Computed values

Formula & System & Functional & Remark & Result \\
\hline
aqueous oxidation of the Si-Si bond of Si(SiH3)(OH)2-SiH3 (a cluster model of silicon) by H2O2 with H3O⁺ & 3 further explicit waters, etchant at 1 mol/L, its parts already together, multistep oxidation & ωB97M-V/C-PCM//B3LYP-D4 & this method missed its lab check & Gibbs free energy barrier at 25 °C (largest rise from the reactants or any preceding minimum) 89.6 kJ mol⁻¹; base-10 logarithm of the per-bond Eyring rate in s⁻¹ at 25 °C and a pre-associated etchant concentration of 1 mol L⁻¹ -2.9 \\
aqueous cleavage of the Sn-O bond of Sn(OH)3-OGa(OH)2(H2O) (a cluster model of an oxide of In, Ga, Zn or Sn, such as IGZO or ITO) by H2O2 (keeping its O-O bond) & 3 further explicit waters, etchant at 1 mol/L, a path on which the metal first binds the new group & PBE0-D3(BJ)/SMD//B3LYP-D4 & this method missed its lab check; the metal has fewer neighbors than in many solids, so may react far more easily than its film; the metal may hold too few waters; ωB97M-V's barriers on metals are below measured ones; forms with a further bridge, which can be much lower, were left out & Gibbs free energy barrier at 25 °C (largest rise from the reactants or any preceding minimum) 46.4 kJ mol⁻¹; lg(k/s⁻¹) per bond from Eyring theory at 25 °C and c(etchant) = 1 mol/L 4.7 \\
F⁻-induced Si–Si bond scission in the silicon model cluster Si(SiH$_3$)(OH)F–SiH$_3$ in water & 3 further explicit waters, etchant at 1 mol/L, an alternative to the lowest path found, associative path & r2SCAN-D4/SMD//B3LYP-D4 & this method missed its lab check & Gibbs free energy barrier at 25 °C (largest rise from the reactants or any preceding minimum) 46.6 kJ mol⁻¹ \\
Si(NHSiH$_3$)$_2$(OH)-NHSiH$_3$ + H2O reaction in aqueous solution (Si–N cleavage, silicon nitride cluster model) & 3 further explicit waters, in pure water, direct path with no adduct & ωB97M-V/SMD//B3LYP-D4 & this method missed its lab check; ωB97M-V's Si-N barriers are far below those from measured etch rates & Gibbs free energy barrier at 25 °C (largest rise from the reactants or any preceding minimum) 100.0 kJ mol⁻¹; lg(k/s⁻¹) per bond from Eyring theory in pure H2O at 25 °C -4.7 \\
Si–Br bond cleavage in SiH$_3$-Br by HF$_2$⁻ in aqueous solution & 3 further explicit waters, etchant at 1 mol/L, associative path & r2SCAN-D4/SMD//B3LYP-D4 & this method missed its lab check; rough, as its top isn't a saddle & Gibbs free energy barrier at 25 °C (largest rise from the reactants or any preceding minimum) 27.7 kJ mol⁻¹; lg(k/s⁻¹) per bond from Eyring theory at 25 °C and c(etchant) = 1 mol/L 7.9 \\
acid-promoted hydrolysis of the Si–C linkage in Si(CH$_2$SiH$_3$)(OH)$_2$–CH$_2$SiH$_3$ (model compound for SiC or SiCO) with aqueous H$_3$O⁺ & 3 further explicit waters, etchant at 1 mol/L, direct path with no adduct & r2SCAN-D4/SMD//B3LYP-D4 & this method missed its lab check; a lower path may exist; probably too high, as the hydronium must stay beside the bond & Gibbs free energy barrier at 25 °C (largest rise from the reactants or any preceding minimum) 148.1 kJ mol⁻¹; lg(k/s⁻¹) per bond from Eyring theory at 25 °C and c(etchant) = 1 mol/L -13.2 \\
Si-H bond oxidation by H$_2$O$_2$ in water (SiGe cluster model Si(GeH$_3$)(SiH$_3$)$_2$-H) & 3 further explicit waters, etchant at 1 mol/L, one-step oxidation & PBE0-D3(BJ)/SMD//B3LYP-D4 & this method missed its lab check; B3LYP-D4 and ωB97M-V disagree, so the saddle may be misplaced & Gibbs free energy barrier at 25 °C (largest rise from the reactants or any preceding minimum) 141.1 kJ mol⁻¹; lg(k/s⁻¹) per bond from Eyring theory at 25 °C and c(etchant) = 1 mol/L -11.9 \\
aqueous cleavage of the Si-O bond of Si(OPO(OH)2)(OSiH3)2-OSiH3 (a cluster model of SiO2) by OH⁻ & 3 further explicit waters, etchant at 1 mol/L, associative path & ωB97M-V/SMD//B3LYP-D4 & this method missed its lab check & Gibbs free energy barrier at 25 °C (largest rise from the reactants or any preceding minimum) 44.3 kJ mol⁻¹; lg(k/s⁻¹) per bond from Eyring theory at 25 °C and c(etchant) = 1 mol/L 5.0 \\
bond-cleaving attack of HF, accompanied by HCl, on the Si–N bond of the Si3N4 cluster model Si(OH)$_3$-NHSiH$_3$ in water & 3 further explicit waters, etchant at 1 mol/L, its parts already together, associative path & ωB97M-V/C-PCM//B3LYP-D4 & this method missed its lab check; ωB97M-V's Si-N barriers are far below those from measured etch rates & Gibbs free energy barrier at 25 °C (largest rise from the reactants or any preceding minimum) 20.2 kJ mol⁻¹; base-10 logarithm of the per-bond Eyring rate in s⁻¹ at 25 °C and a pre-associated etchant concentration of 1 mol L⁻¹ 9.2 \\
aqueous Ge–Si hydrolysis (cluster: Ge(SiH$_3$)(OH)$_2$-SiH$_3$, model for: SiGe, reagent: H2O, assisting species: HF) & 3 further explicit waters, etchant at 1 mol/L, an alternative to the lowest path found, direct path with no adduct & ωB97M-V/SMD//B3LYP-D4 & this method missed its lab check; ωB97M-V's barriers for Ge and SiGe are far above those from measured etch rates & Gibbs free energy barrier at 25 °C (largest rise from the reactants or any preceding minimum) 164.6 kJ mol⁻¹ \\
hydrolysis of the Ge–O bond of GeF$_3$-OSiH$_3$ (a cluster model of SiGe oxide) in aqueous solution & 3 further explicit waters, in pure water, associative path & LC-ωPBE-D3(BJ)/SMD//B3LYP-D4 & this method missed its lab check & Gibbs free energy barrier at 25 °C (largest rise from the reactants or any preceding minimum) 50.3 kJ mol⁻¹; lg(k/s⁻¹) per bond from Eyring theory in pure H2O at 25 °C 4.0 \\
hydrolytic cleavage of the Si–H bond in SiH$_2$(SiH$_3$)-H (a cluster representing silicon) in liquid water & 3 further explicit waters, in pure water, an alternative to the lowest path found, associative path & ωB97M-V/C-PCM//B3LYP-D4 & this method missed its lab check & Gibbs free energy barrier at 25 °C (largest rise from the reactants or any preceding minimum) 141.4 kJ mol⁻¹ \\